Simulation summary

| Formula | Space group | Case | Functional | BTE-calculated mean phonon thermal conductivity κph at room temperature using the r²SCAN functional [W/m·K] | r2SCAN BTE phonon thermal conductivity κph in the direction of poorest heat conduction at room temperature [W/m·K] | Highest-to-lowest directional ratio of lattice thermal conductivity κl at room temperature obtained by solving the BTE with r2SCAN force constants | Average frequency-normalised phonon linewidth at room temperature (Boltzmann transport, r2SCAN) [%] | Wave-like tunneling fraction of the lattice thermal conductivity at room temperature from the Boltzmann transport equation with r2SCAN [%] | Average lattice thermal conductivity at room temperature for a grain size of 20 nm (r2SCAN) [W/m·K] |
|---|---|---|---|---|---|---|---|---|---|
| Sr2PdO3 | C2/c | temperature: 300, grain: 20 | Boltzmann equation in r2SCAN | 2.08 | 1.83 | 1.26 | 5.41 | 18.57 | 1.63 |